Compound  Space group  Method  Result
rhombohedral BaNi$_2$(AsO$_4$)$_2$  R$\bar{3}$, no. 148  r2SCAN+U  elastic tensor component C$_{15}$ 1.0 GPa
triclinic KNa$_2$P$_3$O$_9$  P$\bar{1}$, no. 2  r2SCAN  elastic tensor component C$_{24}$ 0.1 GPa; elastic tensor component C$_{25}$ 2.4 GPa; elastic tensor component C$_{26}$ -3.7 GPa; elastic tensor component C$_{34}$ -3.6 GPa; elastic tensor component C$_{35}$ -0.8 GPa; elastic tensor component C$_{36}$ 0.8 GPa
monoclinic C$_{10}$H$_{14}$ClNO$_3$  P2$_1$, no. 4  r2SCAN+rVV10  elastic tensor component C$_{44}$ 3.1 GPa; elastic tensor component C$_{55}$ 4.5 GPa; elastic tensor component C$_{66}$ 5.3 GPa; elastic tensor component C$_{15}$ -0.3 GPa; elastic tensor component C$_{25}$ 0.9 GPa; elastic tensor component C$_{35}$ -2.1 GPa
monoclinic Ba$_2$Ni$_3$F$_{10}$  C2/m, no. 12  r2SCAN+U  elastic tensor component C$_{11}$ 151 GPa; elastic tensor component C$_{12}$ 61.4 GPa; elastic tensor component C$_{13}$ 55.2 GPa; elastic tensor component C$_{22}$ 127 GPa; elastic tensor component C$_{23}$ 61.1 GPa; elastic tensor component C$_{33}$ 107 GPa
monoclinic CaSn(PO$_4$)$_2$  C2/c, no. 15  r2SCAN  elastic tensor component C$_{11}$ 97.4 GPa; elastic tensor component C$_{12}$ 40.0 GPa; elastic tensor component C$_{13}$ 35.7 GPa; elastic tensor component C$_{22}$ 207 GPa; elastic tensor component C$_{23}$ 76.1 GPa; elastic tensor component C$_{33}$ 149 GPa
trigonal palladium ditelluride  P$\bar{3}$m1, no. 164  r2SCAN+rVV10  elastic tensor component C$_{11}$ 126 GPa; elastic tensor component C$_{12}$ 52.5 GPa; elastic tensor component C$_{13}$ 42.1 GPa; elastic tensor component C$_{33}$ 72.1 GPa; elastic tensor component C$_{44}$ 22.4 GPa; elastic tensor component C$_{14}$ -9.5 GPa
monoclinic Ni$_3$Ir$_8$  C2/m, no. 12  r2SCAN  elastic tensor component C$_{46}$ 5.6 GPa
C9H15N9OZn  Cc  r2SCAN+rVV10  elastic tensor component C$_{46}$ 2.8 GPa
monoclinic lithium ammonium monofluorophosphate  P2$_1$/c, no. 14  r2SCAN+rVV10  elastic tensor component C$_{46}$ -4.9 GPa
orthorhombic La$_3$FeO$_7$  Cmcm, no. 63  r2SCAN+U  elastic tensor component C$_{11}$ 240 GPa; elastic tensor component C$_{12}$ 106 GPa; elastic tensor component C$_{13}$ 97.7 GPa; elastic tensor component C$_{22}$ 167 GPa; elastic tensor component C$_{23}$ 48.1 GPa; elastic tensor component C$_{33}$ 178 GPa
monoclinic Sr$_2$Pd$_6$Sb  C2/m, no. 12  r2SCAN  elastic tensor component C$_{46}$ -8.0 GPa
monoclinic C$_{10}$H$_4$F$_2$  P2$_1$/c, no. 14  r2SCAN+rVV10  elastic tensor component C$_{11}$ 16.2 GPa; elastic tensor component C$_{12}$ 8.3 GPa; elastic tensor component C$_{13}$ 6.7 GPa; elastic tensor component C$_{22}$ 20.0 GPa; elastic tensor component C$_{23}$ 9.0 GPa; elastic tensor component C$_{33}$ 31.7 GPa
monoclinic MgMnTe$_4$  P2$_1$/c, no. 14  r2SCAN+rVV10  elastic tensor component C$_{46}$ 0.7 GPa
KCu2NbSe4  Ama2  r2SCAN+rVV10  elastic tensor component C$_{11}$ 47.5 GPa; elastic tensor component C$_{12}$ 14.7 GPa; elastic tensor component C$_{13}$ 12.7 GPa; elastic tensor component C$_{22}$ 39.7 GPa; elastic tensor component C$_{23}$ 15.8 GPa; elastic tensor component C$_{33}$ 79.7 GPa
tetragonal zinc indium selenide  P$\bar{4}$2m, no. 111  r2SCAN+rVV10  elastic tensor component C$_{11}$ 59.6 GPa; elastic tensor component C$_{12}$ 34.3 GPa; elastic tensor component C$_{13}$ 34.5 GPa; elastic tensor component C$_{33}$ 58.2 GPa; elastic tensor component C$_{44}$ 31.3 GPa; elastic tensor component C$_{66}$ 31.4 GPa
tetragonal Rb$_4$Ag$_3$F$_{10}$  I4/mmm, no. 139  r2SCAN  elastic tensor component C$_{11}$ 82.5 GPa; elastic tensor component C$_{12}$ 28.6 GPa; elastic tensor component C$_{13}$ 41.7 GPa; elastic tensor component C$_{33}$ 85.5 GPa; elastic tensor component C$_{44}$ 13.8 GPa; elastic tensor component C$_{66}$ 14.2 GPa
tetragonal ScRh$_4$ZnIn$_2$  P4/mmm, no. 123  r2SCAN  elastic tensor component C$_{11}$ 282 GPa; elastic tensor component C$_{12}$ 105 GPa; elastic tensor component C$_{13}$ 131 GPa; elastic tensor component C$_{33}$ 260 GPa; elastic tensor component C$_{44}$ 86.4 GPa; elastic tensor component C$_{66}$ 69.3 GPa
tetragonal ZnInAlS$_4$  I$\bar{4}$, no. 82  r2SCAN  elastic tensor component C$_{16}$ -0.8 GPa
tetragonal Mn$_3$FePt$_{12}$  P4/mmm, no. 123  r2SCAN  elastic tensor component C$_{11}$ 320 GPa; elastic tensor component C$_{12}$ 190 GPa; elastic tensor component C$_{13}$ 189 GPa; elastic tensor component C$_{33}$ 322 GPa; elastic tensor component C$_{44}$ 117 GPa; elastic tensor component C$_{66}$ 118 GPa
La2Ag4GaAl3  P-4m2  r2SCAN  elastic tensor component C$_{11}$ 127 GPa; elastic tensor component C$_{12}$ 45.3 GPa; elastic tensor component C$_{13}$ 71.4 GPa; elastic tensor component C$_{33}$ 107 GPa; elastic tensor component C$_{44}$ 41.4 GPa; elastic tensor component C$_{66}$ 26.8 GPa
monoclinic VP$_2$O$_7$  C2/c, no. 15  r2SCAN+U  elastic tensor component C$_{11}$ 78.8 GPa; elastic tensor component C$_{12}$ 5.7 GPa; elastic tensor component C$_{13}$ 9.2 GPa; elastic tensor component C$_{22}$ 63.3 GPa; elastic tensor component C$_{23}$ 18.0 GPa; elastic tensor component C$_{33}$ 133 GPa
monoclinic Y$_2$Fe$_2$CP$_2$  C2/m, no. 12  r2SCAN  elastic tensor component C$_{46}$ 2.1 GPa
monoclinic C$_{12}$H$_{10}$Li$_2$N$_4$O$_{10}$  P2$_1$/m, no. 11  r2SCAN+rVV10  elastic tensor component C$_{46}$ -16.1 GPa
MoPd4Pt  P2/m  r2SCAN  elastic tensor component C$_{46}$ -28.6 GPa
tetragonal La$_5$GeSe$_4$  I4/m, no. 87  r2SCAN+rVV10  elastic tensor component C$_{11}$ 156 GPa; elastic tensor component C$_{12}$ 39.0 GPa; elastic tensor component C$_{13}$ 19.6 GPa; elastic tensor component C$_{33}$ 178 GPa; elastic tensor component C$_{44}$ 23.7 GPa; elastic tensor component C$_{66}$ 42.3 GPa
monoclinic Ba$_6$Sb$_2$PN  P2$_1$/c, no. 14  r2SCAN+rVV10  elastic tensor component C$_{44}$ 18.5 GPa; elastic tensor component C$_{55}$ 16.3 GPa; elastic tensor component C$_{66}$ 16.9 GPa; elastic tensor component C$_{15}$ 1.3 GPa; elastic tensor component C$_{25}$ 1.8 GPa; elastic tensor component C$_{35}$ -3.6 GPa
triclinic C$_2$H$_3$KN$_8$O$_2$  P$\bar{1}$, no. 2  r2SCAN+rVV10  elastic tensor component C$_{45}$ -6.1 GPa; elastic tensor component C$_{46}$ 1.4 GPa; elastic tensor component C$_{56}$ -1.2 GPa
orthorhombic Ta$_2$Ni$_3$Ir$_3$  Pmmm, no. 47  r2SCAN  elastic tensor component C$_{44}$ 180 GPa; elastic tensor component C$_{55}$ 177 GPa; elastic tensor component C$_{66}$ 175 GPa
monoclinic Hf$_3$Zr$_2$N$_4$  C2/m, no. 12  r2SCAN  elastic tensor component C$_{44}$ 119 GPa; elastic tensor component C$_{55}$ 113 GPa; elastic tensor component C$_{66}$ 133 GPa; elastic tensor component C$_{15}$ -0.5 GPa; elastic tensor component C$_{25}$ 6.2 GPa; elastic tensor component C$_{35}$ 0.1 GPa
MgGa4S7  Pmn21  r2SCAN  elastic tensor component C$_{44}$ 10.3 GPa; elastic tensor component C$_{55}$ 19.9 GPa; elastic tensor component C$_{66}$ 20.3 GPa
monoclinic Ag$_2$CdSnSe$_2$S$_2$  C2, no. 5  r2SCAN+rVV10  elastic tensor component C$_{44}$ 19.4 GPa; elastic tensor component C$_{55}$ 11.7 GPa; elastic tensor component C$_{66}$ 18.1 GPa; elastic tensor component C$_{15}$ -2.6 GPa; elastic tensor component C$_{25}$ 0.3 GPa; elastic tensor component C$_{35}$ 5.5 GPa
monoclinic ZrTi$_2$NiPd$_3$As$_4$  Pm, no. 6  r2SCAN  elastic tensor component C$_{44}$ 61.3 GPa; elastic tensor component C$_{55}$ 57.9 GPa; elastic tensor component C$_{66}$ 71.7 GPa; elastic tensor component C$_{15}$ 3.0 GPa; elastic tensor component C$_{25}$ -1.9 GPa; elastic tensor component C$_{35}$ 5.8 GPa